DFT results

CaGe2O5 (space group P-1) was studied in HSE06, where its calculated minimum direct energy gap equals 4.666 eV.